DFT results

[r²SCAN] rhombohedral barium titanate in No. 160, N-for-O substitution: minimum N–Ti interatomic distance in charge state +1 = 2.16 angstrom, displacement of N from the lattice site in charge state +1 = 0.04 angstrom, minimum N–Ti interatomic distance in charge state 0 = 2.02 angstrom, displacement of N from the lattice site in charge state 0 = 0.05 angstrom